Simulation summary

Formula; Case; Theory; Remark; ΔEf (charge +1) [eV]; Formation energy in charge state -1 (hydride configurations only for charge -1) [eV]
H_i in a-In-Ga-Sn-O (In:Ga:Sn = 1:1:1); average over sites, Fermi energy at the conduction band bottom, with respect to ½H2; HSE06 hybrid DFT; "a learned potential made the glass; not checked against measurements"; -1.06; 1.40